Calculated properties

crystal & case & theory & remark & energy of mixing from GeBiSbTe4 and SnBiSbTe4 as such sheets [meV/atom] \\
\hline
Bi2 Ge1 Sb2 Sn1 Te8 & atomically thin sheet & DFT (PBE) & doubtful: it includes the strain energy of another functional's geometry & 1.379 \\